DFT results

Within r²SCAN, CaNi₂Ga [P6₃/mmc] is found to have a ΔHf of -0.38 eV per atom. Within r²SCAN, ordered Ta₀.₅Nb₀.₅C [P3̄m1] (at 4 GPa) is found to have an atomic volume of 12.9 Å3/atom. Hf2GaN [R3m] was studied in MACE-MPA-0 (machine-learned potential) (remark: without LO-TO splitting), where its highest Γ-point phonon frequency equals 345 cm⁻¹. Within GGA-PBEsol, KNaCu2C4 [P4/mmm] is found to have a calculated minimum direct energy gap of 1.487 eV. NbW3S4Se4 [Imm2] (+2% uniaxial strain along [001]) was studied in vdW-DF-C09, where its near-Fermi-level density of states (DOS, window half-width ≈ 0.4 eV) equals 0.302 states/eV per atom. Measurements on Si (Fd-3m) find a hole mass of 0.49 m_e (300 K). Within MS0, open-framework silicon (Si24) is found to have a hole effective mass mh* harmonically averaged over directions of 0.340 m₀. Within r²SCAN, BaTa₂Sb₂O₁₁ [Cm] (on the lattice of SrTa2Sb2O11) (remark: doubtful) is found to have a hole effective mass mh* harmonically averaged over directions of 4.528 m₀. Within GGA-PBEsol, MoCo₄Ga₃ [I4/mmm] is found to have a crystal density of 9.408 g cm⁻³, a mean distance to the closest neighbouring atom of 2.484 Å, a lattice constant a of 4.087 Å, a c of 11.43 Å and a mean distance d_avg of the 8 nearest atoms from the Mo site of 2.496 Å. Rh₄CuAl₅ [P4/mmm] (-1.2% biaxial strain in the (001) plane) was studied in BLYP (remark: doubtful), where its near-Fermi-level density of states (DOS, window half-width ≈ 0.2 eV) equals 0.264 states/eV per atom. Within PET-OMAD-S (machine-learned potential), Ta₅Zr₂ [I4/mmm] is found to have a Hill shear modulus of 24.14 GPa, a VRH-averaged elastic modulus E of 68.11 GPa, a C11 of 156.8 GPa, a C12 of 123.7 GPa, a C13 of 110.6 GPa and a C33 of 143.9 GPa. MnCr₆Ga₆ [Immm] was studied in PET-OMat-S (machine-learned potential), where its atomic volume equals 14.2 Å3/atom. MnNiZn6 [I4/mmm] (at 3 GPa) was studied in r²SCAN, where its atomic volume equals 12.9 Å3/atom. YbNiIn2 [Cmcm] (-3% uniaxial strain along [010]) was studied in DFT-LDA, where its near-Fermi-level density of states (DOS, window half-width ≈ 0.2 eV) equals 1.682 states/eV per atom. ScHf₃C₂Te₂ [P3̄m1] (P-3m1 order with 0% unlike pairs) was studied in PET-MAD-S 1.6 (machine-learned potential), where its energy relative to the P3m1 ordering equals 7.191 meV per atom. Within r²SCAN, V₈Ta [I4/mmm] (+0.75% biaxial strain in the (001) plane) is found to have a relative change in the (001) interplanar spacing of -0.774 %. Within GGA-PBEsol, Co₉B₂Ge₄ [I4̄2m] (+1.5% uniaxial strain along [001]) is found to have an atomic volume of 10.6 Å3/atom.